Calculations on an O atom (bonded to 2 In and 2 Ga; to 2 In and 1 Ga without the defect; 2.92 Å from the defect) at interstitial H (charge -1; as H on metal; nearest metals In at 1.8 Å, Ga at 2.7 Å, Zn at 2.9 Å, Ga at 2.9 Å and In at 2.9 Å) in a-InGaZnO$_{4}$ (cooling rate 3 K/ps) with DFT-r2SCAN (remark: not checked against measurements; a learned potential made the glass; usually not the lowest form at this charge; includes a lasting rearrangement of the glass; without the cell's charged background, about 0.2 eV higher per unit of positive charge; with the core hole its sign may differ) yield a ΔE$_{B}$(O 1s, initial state) with respect to the pristine-film O average of -0.29 eV and an O 1s binding energy shift without final-state effects, relative to the same atom in the absence of the defect of 0.12 eV.